CsRbTeSe [#156] by r²SCAN+rVV10 shifted to the HSE06 gap -> refractive index at 589 nm (E ⊥ c) 1.91, index of refraction along c at a wavelength of 589 nm 2.46
KUO$_{3}$Br [#63] by r²SCAN shifted to the HSE06 gap -> refractive index n$_{a}$ at 589 nm 1.86, index of refraction along b at a wavelength of 589 nm 1.87, index of refraction along c at a wavelength of 589 nm 1.97
hexagonal gallium telluride [#194] by r²SCAN+rVV10 shifted to the HSE06 gap -> refractive index at 589 nm (E ⊥ c) 3.39, index of refraction along c at a wavelength of 589 nm 3.25
MgSi$_{16}$O$_{32}$ [#10] by r²SCAN shifted to the HSE06 gap -> index of refraction at 589 nm along a principal axis tilted 30° from a 1.55, index of refraction along b at a wavelength of 589 nm 1.55, refractive index at 30° from [001] at a wavelength of 589 nm 1.57